DFT results

According to r2SCAN, V_O + H near the interface of o-Hf<sub>0.5</sub>Zr<sub>0.5</sub>O<sub>2</sub>(100) on amorphous SiO<sub>2</sub> (1.8 Å into the orthorhombic Hf0.5Zr0.5O2 from interface 2) (remark: one site in one model; not checked against measurements) has a binding energy (positive if bound) relative to interstitial H 6.2 Å into the orthorhombic Hf0.5Zr0.5O2 (Fermi level at the CBM of orthorhombic Hf0.5Zr0.5O2) of 0.09 eV.